With HSE06, we obtain for the (10-10) surface of hexagonal Mg3Rh2NiIn3 intermetallic (space group P-62m) (19.6 Å film) a near-Fermi-level density of states (DOS, window half-width ≈ 0.2 eV) of 0.335 states/eV per atom.
With r2SCAN, we obtain for a (110) film of Mg2Rh (about 11 Å thick) a near-Fermi-level density of states (DOS, window half-width ≈ 0.2 eV) of 0.441 states/eV per atom.
Calculations on ScNiSn (space group P-62m) with BEEF-vdW yield a near-Fermi-level density of states (DOS, window half-width ≈ 0.2 eV) of 0.390 states/eV per atom.
Calculations on a rhombohedral Y2SiSe(11-20) slab (space group R-3m) (6.1 Å film) with mBEEF yield a near-Fermi-level density of states (DOS, window half-width ≈ 0.2 eV) of 0.724 states/eV per atom.